{"formula": "non-crystalline SiO2 with 4.1 surface OH groups per square nanometer", "case": "reaction O-[C5H13O2Si]* + Mo(NtBu)2(NMe2)2 → O-Mo(NtBu)2(NMe2)* + [C5H13O2Si]NMe2 (Mo(NtBu)2(NMe2)2 = bis(tert-butylimido)bis(dimethylamido)molybdenum) at a full inhibitor layer of trimethoxy(propyl)silane (bound by Si(nPr)(OMe)3 + H* → SiC5H13O2* + CH4O; 2.8 per nm²), less one molecule per cell,, 10 Pa gas pressure, 1.45 nm² cell", "xc": "transition-state theory on r2SCAN+rVV10", "remark": "not checked against measurements; an unconfirmed saddle; one patch of a glass that a learned potential made; the separated products may be too high; the slab has a lower form; with estimated vibrations", "log10 of the net rate per site in s⁻¹, ignoring competing reactions (150 °C)": -22.7, "log10 of the net rate per site in s⁻¹, ignoring competing reactions (250 °C)": -19.5, "log10 of the net rate per site in s⁻¹, ignoring competing reactions (350 °C)": -17.3}
{"formula": "clean (111) facet of Pt", "case": "reaction Ru(tmm)(CO)3 → Ru(tmm)(CO)2* + CO* (Ru(tmm)(CO)3 = tricarbonyl(trimethylenemethane)ruthenium) at a full inhibitor layer of trimethoxy(propyl)silane (bound by Si(nPr)(OMe)3 → SiC6H15O3* + ½ H2; 1.8 per nm²), less one molecule per cell,, 10 Pa gas pressure, 1.67 nm² cell", "xc": "transition-state theory on optB88-vdW//r2SCAN+rVV10", "remark": "not checked against measurements; the product can fall back, so it assumes a further step that takes 1 s; with estimated vibrations", "log10 of the net rate per site in s⁻¹, ignoring competing reactions (150 °C)": -0.5, "log10 of the net rate per site in s⁻¹, ignoring competing reactions (250 °C)": -0.1, "log10 of the net rate per site in s⁻¹, ignoring competing reactions (350 °C)": 0.1}
{"formula": "silicon (100) surface, 2×1 dimer reconstruction, with one chlorine atom on each dimer atom", "case": "reaction BCl3 → BCl2* + Cl* (opening one of the surface's Si-Si bonds), 10 Pa gas pressure, 1.18 nm² cell", "xc": "transition-state theory on HSE06-D3(BJ)//r2SCAN+rVV10", "remark": "r2SCAN+rVV10 missed its lab check on sticking probabilities; the product can fall back, so it assumes a further step that takes 1 s", "log10 of the net rate per site in s⁻¹, ignoring competing reactions (150 °C)": -33.7, "log10 of the net rate per site in s⁻¹, ignoring competing reactions (250 °C)": -28.9, "log10 of the net rate per site in s⁻¹, ignoring competing reactions (350 °C)": -26.2, "log10 of the net rate per site in s⁻¹, ignoring competing reactions (450 °C)": -24.3}
{"formula": "disordered RuO2 layer on Ru(0001), with 3.8 OH per nm² (a model of ruthenium's native oxide)", "case": "reaction SiMe2(NMe2)2 → SiC6H18N2(H)* (in which the surface's O-H bond parts, with what it took from the surface in brackets; SiMe2(NMe2)2 = bis(dimethylamino)dimethylsilane), 1.57 nm² cell, gas at 10 Pa", "xc": "transition-state theory on optB88-vdW//r2SCAN+rVV10", "remark": "r2SCAN+rVV10 missed its lab check on sticking probabilities; includes a change of the surface's moments; includes a rearrangement of the surface; its electronic state is in doubt; no saddle was found; one patch of a glass that a learned potential made; the product can fall back, so it assumes a further step that takes 1 s", "log10 of the net rate per site in s⁻¹, ignoring competing reactions (150 °C)": 4.2, "log10 of the net rate per site in s⁻¹, ignoring competing reactions (250 °C)": 1.1, "log10 of the net rate per site in s⁻¹, ignoring competing reactions (350 °C)": -1.5, "log10 of the net rate per site in s⁻¹, ignoring competing reactions (450 °C)": -3.3}
{"formula": "a-Si3N4 with 4.3 NH2/nm² and 4.3 NH/nm²", "case": "reaction N-H* + Ru(EtCp)(dmpd) → N-Ru(EtCp)* + Hdmpd (Ru(EtCp)(dmpd) = (2,4-dimethylpentadienyl)(ethylcyclopentadienyl)ruthenium) at a full inhibitor layer of butanal (bound by butanal → C4H8O*; 0.9 per nm²), 10 Pa gas pressure, 1.16 nm² cell", "xc": "transition-state theory on optB88-vdW//r2SCAN+rVV10", "remark": "not checked against measurements; crowded by its periodic images; from a constrained structure, not a true saddle; its edge-sharing tetrahedra may be unusually reactive; one patch of a glass that a learned potential made; the slab has a lower form; with estimated vibrations", "log10 of the net rate per site in s⁻¹, ignoring competing reactions (150 °C)": -3.8, "log10 of the net rate per site in s⁻¹, ignoring competing reactions (250 °C)": -3.1, "log10 of the net rate per site in s⁻¹, ignoring competing reactions (350 °C)": -2.7}
{"formula": "clean (111) facet of Cu", "case": "reaction IMe → C5H7N2* + H* (by C-H scission; IMe = 1,3-dimethylimidazol-2-ylidene), 10 Pa gas pressure, 0.88 nm² cell", "xc": "transition-state theory on r2SCAN+rVV10", "remark": "this method missed its lab check on sticking probabilities; assumes that the H is carried off", "log10 of the net rate per site in s⁻¹, ignoring competing reactions (150 °C)": 1.2, "log10 of the net rate per site in s⁻¹, ignoring competing reactions (250 °C)": 3.3, "log10 of the net rate per site in s⁻¹, ignoring competing reactions (350 °C)": 4.2, "log10 of the net rate per site in s⁻¹, ignoring competing reactions (450 °C)": 4.1}
{"formula": "clean (0001) facet of Ru", "case": "reaction Ru(cymene)(chd) → C16H21Ru* + H* (by C-H scission; Ru(cymene)(chd) = (1,3-cyclohexadiene)(p-cymene)ruthenium) at a full inhibitor layer of acetylacetone (enol) (bound by Hacac → C5H7O2* + ½ H2; 2.5 per nm²), 10 Pa gas pressure, 1.57 nm² cell", "xc": "transition-state theory on optB88-vdW//r2SCAN+rVV10", "remark": "not checked against measurements; a by-product's leaving isn't counted; a spectator ligand has slipped on or left its metal; assumes that the H is carried off; other bonds change too; the inhibitors move aside, over an unknown barrier; with estimated vibrations", "log10 of the net rate per site in s⁻¹, ignoring competing reactions (150 °C)": -9.9, "log10 of the net rate per site in s⁻¹, ignoring competing reactions (250 °C)": -8.6, "log10 of the net rate per site in s⁻¹, ignoring competing reactions (350 °C)": -7.6}
{"formula": "bare TiN(100)", "case": "reaction [C2F3O2]* + Ru(tmm)(CO)3 → [C2F3O2]Ru(tmm)(CO)2* + CO (Ru(tmm)(CO)3 = tricarbonyl(trimethylenemethane)ruthenium) at a full inhibitor layer of CF3COOH (bound by CF3COOH → C2O2F3* + ½ H2; 5.6 per nm²), 1.78 nm² cell, gas at 10 Pa", "xc": "transition-state theory on optB88-vdW//r2SCAN+rVV10", "remark": "not checked against measurements; from a constrained structure, not a true saddle; its electronic state is in doubt; the final products' energy is unknown; with estimated vibrations", "log10 of the net rate per site in s⁻¹, ignoring competing reactions (150 °C)": -90.9, "log10 of the net rate per site in s⁻¹, ignoring competing reactions (250 °C)": -74.0, "log10 of the net rate per site in s⁻¹, ignoring competing reactions (350 °C)": -62.5}
{"formula": "non-crystalline HfO2 with 6.7 surface OH groups per square nanometer", "case": "reaction [C6H13S]* + Hf(NMe2)4 → NMe2* + [C6H13S]Hf(NMe2)3 (Hf(NMe2)4 = tetrakis(dimethylamido)hafnium) at a full inhibitor layer of hexanethiol (bound by HexSH + OH* → C6H13S* + H2O; 4.2 per nm²), less one molecule per cell,, 10 Pa gas pressure, 1.19 nm² cell", "xc": "transition-state theory on r2SCAN+rVV10", "remark": "not checked against measurements; from a constrained structure, not a true saddle; in the adsorbed product the ligand only bridges to the surface; one patch of a glass that a learned potential made; the constraint may raise the top; the separated products may be too high; with estimated vibrations", "log10 of the net rate per site in s⁻¹, ignoring competing reactions (150 °C)": -10.3, "log10 of the net rate per site in s⁻¹, ignoring competing reactions (250 °C)": -9.4, "log10 of the net rate per site in s⁻¹, ignoring competing reactions (350 °C)": -8.8}
{"formula": "amorphous WO3 with an OH density of 4.1 nm⁻², as a model of native W oxide", "case": "reaction O-H* + MoCl5 → O-MoCl4* + HCl at a full inhibitor layer of bis(dimethylamino)dimethylsilane (bound by SiMe2(NMe2)2 + 2 H* → SiC4H13N* + C2H7N; 2.0 per nm²), less one molecule per cell,, 10 Pa gas pressure, 1.46 nm² cell", "xc": "transition-state theory on r2SCAN+rVV10", "remark": "not checked against measurements; a product has no bond to the surface, and might desorb; a structure isn't fully relaxed; a surface atom is drawn up, over an unknown barrier; from a constrained structure, not a true saddle; one patch of a glass that a learned potential made; with estimated vibrations", "log10 of the net rate per site in s⁻¹, ignoring competing reactions (250 °C)": 4.1, "log10 of the net rate per site in s⁻¹, ignoring competing reactions (400 °C)": 4.1, "log10 of the net rate per site in s⁻¹, ignoring competing reactions (550 °C)": 4.0}
{"formula": "hydroxylated monoclinic ZrO2(-111) facet bearing 4.5 bridging OH groups per square nanometer", "case": "reaction [C2H5O]* + MoO2Cl2 → Cl* + [C2H5O]MoO2Cl at a full inhibitor layer of ethanol (bound by EtOH + OH* → C2H5O* + H2O; 4.5 per nm²), less one molecule per cell,, 10 Pa gas pressure, 1.33 nm² cell", "xc": "transition-state theory on optB88-vdW//r2SCAN+rVV10", "remark": "not checked against measurements; no saddle was found; the products lie above the transition state; with estimated vibrations", "log10 of the net rate per site in s⁻¹, ignoring competing reactions (250 °C)": 3.7, "log10 of the net rate per site in s⁻¹, ignoring competing reactions (400 °C)": 4.2, "log10 of the net rate per site in s⁻¹, ignoring competing reactions (550 °C)": 4.1}
{"formula": "clean (110) facet of W", "case": "reaction [CH2O]* + Hf(NMe2)4 → NMe2* + [CH2O]Hf(NMe2)3* (Hf(NMe2)4 = tetrakis(dimethylamido)hafnium) at a full inhibitor layer of trimethoxy(propyl)silane (bound by Si(nPr)(OMe)3 → SiC5H13O2* + CH2O* + ½ H2; 2.0 per nm²), 10 Pa gas pressure, 1.48 nm² cell", "xc": "transition-state theory on r2SCAN+rVV10", "remark": "not checked against measurements; an unconfirmed saddle; the product can fall back, so it assumes a further step that takes 1 s; with estimated vibrations", "log10 of the net rate per site in s⁻¹, ignoring competing reactions (150 °C)": -28.1, "log10 of the net rate per site in s⁻¹, ignoring competing reactions (250 °C)": -26.5, "log10 of the net rate per site in s⁻¹, ignoring competing reactions (350 °C)": -25.4}
{"formula": "Cu2O(100) with 5.6 bridging OH per nm² (a model of copper's native oxide)", "case": "reaction Ru(tmm)(CO)3 → Ru(tmm)(CO)2* + CO (Ru(tmm)(CO)3 = tricarbonyl(trimethylenemethane)ruthenium) at a full inhibitor layer of 3-hexyne (bound by hexyne + H* → C6H11*; 2.8 per nm²), less one molecule per cell,, 1.43 nm² cell, gas at 10 Pa", "xc": "transition-state theory on optB88-vdW//r2SCAN+rVV10", "remark": "not checked against measurements; with estimated vibrations", "log10 of the net rate per site in s⁻¹, ignoring competing reactions (150 °C)": -14.2, "log10 of the net rate per site in s⁻¹, ignoring competing reactions (250 °C)": -11.9, "log10 of the net rate per site in s⁻¹, ignoring competing reactions (350 °C)": -10.2}
{"formula": "germanium (100) surface, 2×1 dimer reconstruction, with one hydrogen atom on each dimer atom", "case": "reaction Ge-H* + SiH3Cl → Ge-SiH2Cl* + H2, 10 Pa gas pressure, 1.28 nm² cell", "xc": "transition-state theory on rev-vdW-DF2//r2SCAN+rVV10", "remark": "this method missed its lab check on sticking probabilities; with estimated vibrations", "log10 of the net rate per site in s⁻¹, ignoring competing reactions (150 °C)": -18.2, "log10 of the net rate per site in s⁻¹, ignoring competing reactions (250 °C)": -14.5, "log10 of the net rate per site in s⁻¹, ignoring competing reactions (350 °C)": -12.0, "log10 of the net rate per site in s⁻¹, ignoring competing reactions (450 °C)": -10.1}
{"formula": "amorphous Si2N2O with 1.7 NH2, 3.4 OH and 3.4 NH per nm²", "case": "reaction BuSH → SBu* + H* (by S-H scission, opening one of the surface's Si-N bonds; BuSH = butanethiol), 1.18 nm² cell, gas at 10 Pa", "xc": "transition-state theory on optB88-vdW//r2SCAN+rVV10", "remark": "r2SCAN+rVV10 missed its lab check on sticking probabilities; its edge-sharing tetrahedra may be unusually reactive; one patch of a glass that a learned potential made; the product can fall back, so it assumes a further step that takes 1 s; the slab has a lower form; with estimated vibrations", "log10 of the net rate per site in s⁻¹, ignoring competing reactions (150 °C)": -10.2, "log10 of the net rate per site in s⁻¹, ignoring competing reactions (250 °C)": -8.5, "log10 of the net rate per site in s⁻¹, ignoring competing reactions (350 °C)": -7.9, "log10 of the net rate per site in s⁻¹, ignoring competing reactions (450 °C)": -8.7}
{"formula": "clean (110) facet of Mo", "case": "reaction Mo(CO)6 → Mo(CO)6* (between the inhibitors) at a full inhibitor layer of C6H6 (bound by C6H6 → C6H5* + ½ H2; 2.6 per nm²), 10 Pa gas pressure, 1.54 nm² cell", "xc": "transition-state theory on r2SCAN+rVV10", "remark": "not checked against measurements; from a constrained structure, not a true saddle; the inhibitors move aside, over an unknown barrier; the top may be a constrained point on the way into the layer; with estimated vibrations", "log10 of the net rate per site in s⁻¹, ignoring competing reactions (150 °C)": -4.9, "log10 of the net rate per site in s⁻¹, ignoring competing reactions (250 °C)": -4.3, "log10 of the net rate per site in s⁻¹, ignoring competing reactions (350 °C)": -3.9}
{"formula": "amorphous Al2O3 with 7.2 OH per nm²", "case": "reaction Mo(CO)6 → Mo(CO)5* + CO at a full inhibitor layer of butylphosphonic acid (bound by BuPO3H2 + OH* → PC4H10O3* + H2O; 5.4 per nm²), less one molecule per cell,, 1.11 nm² cell, gas at 10 Pa", "xc": "transition-state theory on r2SCAN+rVV10", "remark": "not checked against measurements; from a constrained structure, not a true saddle; one patch of a glass that a learned potential made; the final products' energy is unknown; the reference layer relaxed to a lower form; the slab has a lower form; with estimated vibrations", "log10 of the net rate per site in s⁻¹, ignoring competing reactions (150 °C)": -51.2, "log10 of the net rate per site in s⁻¹, ignoring competing reactions (250 °C)": -41.5, "log10 of the net rate per site in s⁻¹, ignoring competing reactions (350 °C)": -34.8}
{"formula": "non-crystalline TiO2 with 4.1 surface OH groups per square nanometer", "case": "reaction O-[C4H12NSi]* + HfCl4 → O-HfCl3* + [C4H12NSi]Cl* at a full inhibitor layer of bis(dimethylamino)dimethylsilane (bound by SiMe2(NMe2)2 + H* → SiC4H12N* + C2H7N; 2.0 per nm²), less one molecule per cell,, 10 Pa gas pressure, 1.46 nm² cell", "xc": "transition-state theory on optB88-vdW//r2SCAN+rVV10", "remark": "not checked against measurements; a higher saddle may lie on the way; one patch of a glass that a learned potential made; the product can fall back, so it assumes a further step that takes 1 s; with estimated vibrations", "log10 of the net rate per site in s⁻¹, ignoring competing reactions (150 °C)": -11.5, "log10 of the net rate per site in s⁻¹, ignoring competing reactions (250 °C)": -9.3, "log10 of the net rate per site in s⁻¹, ignoring competing reactions (350 °C)": -7.9}
{"formula": "wz-CoO(0001) with 5.7 bridging OH nm⁻², as a model of the native oxide on cobalt", "case": "reaction AcOH → OAc* + H* (by O-H scission; AcOH = acetic acid), 10 Pa gas pressure, 1.40 nm² cell", "xc": "transition-state theory on optB88-vdW//r2SCAN+rVV10", "remark": "r2SCAN+rVV10 missed its lab check on sticking probabilities; no saddle was found; the product can fall back, so it assumes a further step that takes 1 s; this method nearly closes the oxide's gap", "log10 of the net rate per site in s⁻¹, ignoring competing reactions (150 °C)": 4.5, "log10 of the net rate per site in s⁻¹, ignoring competing reactions (250 °C)": 2.5, "log10 of the net rate per site in s⁻¹, ignoring competing reactions (350 °C)": 0.0, "log10 of the net rate per site in s⁻¹, ignoring competing reactions (450 °C)": -1.8}